First-principles data

CHF3 adsorbed on amorphous SiO2 with 4.1 Si-CH3 per nm², coverage 0.69 per nm², intact; rev-vdW-DF2//r²SCAN+rVV10 (remark: not checked against measurements; one small patch, and a learned potential made the glass); adsorption energy E_ads (negative = exothermic): -0.37 eV
CO2 at the H-terminated 4H-SiC(0001) surface, one H atom per topmost Si, molecularly adsorbed at 1.02 per nm²; r²SCAN+rVV10 (remark: not checked against measurements); adsorption energy E_ads (negative = exothermic): -0.13 eV
Ru(EtCp)(dmpd) adsorbed on Ru(0001) precovered with 1.3 (EtCp) per nm², 1.59 nm² cell, dmpd: 2,4-dimethylpentadienyl; optB88-vdW//rev-vdW-DF2 (remark: the same calculation in rev-vdW-DF2 missed its lab check on clean surfaces); E_ads (negative if bound): -1.30 eV; change in adsorbate binding energy from the clean surface (positive = weakened, negative = strengthened): 0.19 eV
AlCl3 adsorbed on amorphous Al2O3 with 7.2 OH per nm², coverage 0.90 per nm², intact; RPA+rSE@PBEsol//r²SCAN+rVV10 (remark: not checked against measurements; one small patch, and a learned potential made the glass; counts from the monomer, though the vapour can be largely dimers; the surface is metastable, as it has a lower form; a bond of the surface opens); adsorption energy E_ads (negative = exothermic): -2.63 eV
AlBr3 on Mo(111); r²SCAN+rVV10//rev-vdW-DF2 (remark: the same calculation in rev-vdW-DF2 missed its lab check; some starts fell apart, so it may be short-lived); E_ads (negative if bound): -4.63 eV; reaction energy of formation from solid aluminum, gaseous HBr and gaseous H2: -7.75 eV
atomic H adsorbed on fluorinated monoclinic HfO2(001), with 7.6 bridging F per nm², coverage of 0.95 nm⁻²; rev-vdW-DF2//r²SCAN+rVV10 (remark: not checked against measurements; one of several forms of this termination; the surface is metastable, as it has a lower form); adsorption energy E_ads (negative = exothermic): -0.93 eV; binding energy relative to ½ H2 (negative = more stable than ½ H2): 1.50 eV
MeOH adsorbed on Si(111), with one Cl on each top Si atom, molecularly adsorbed at 0.87 per nm²; ωB97M-V//r²SCAN+rVV10 (remark: not checked against measurements); adsorption energy E_ads (negative = exothermic): -0.21 eV
ClF3 on the wurtzite ZnO(10-10) facet, hydroxylated with 3.0 terminal and 3.0 bridging OH per nm² and carrying 3.0 H2O per nm², molecularly adsorbed at 0.75 per nm²; RPBE-D3//r²SCAN+rVV10 (remark: not checked against measurements; partly dissociated, with a bond stretched by over 18%; at best metastable, as a reacted form is lower in r2SCAN+rVV10; a bond of the surface opens); adsorption energy E_ads (negative = exothermic): -0.92 eV
C2H6 adsorbed on β-Si3N4(0001) with 6.0 OH and 6.0 NH per nm², coverage 0.67 per nm², intact; RPBE-D3//r²SCAN+rVV10 (remark: not checked against measurements; the surface is metastable, as it has a lower form); adsorption energy E_ads (negative = exothermic): -0.25 eV